SiF2N(CH3)2 adsorbed on Si-terminated ZrSi2(021) (axes c < a < b) / rev-vdW-DF2 (remark: this method missed its lab check) / formation energy w.r.t. CH4(g), NH3(g), SiH4(g), HF(g) and H2(g): -2.28 eV
oxygen interstitial near the interface between monoclinic HfO2(001) and amorphous SiO2, 5.2 Å into the amorphous SiO2 from interface 2, bonded to 1 O + 2 Si at charge +1, bonded to 2 Si at charge -2, Fermi level at the VBM of monoclinic HfO2, against O2 molecules / HISS (remark: one site in one model; the defect moves or rebonds away from this site; not converged with the cell's size; not checked against measurements) / ΔHf (q = -2): 7.50 eV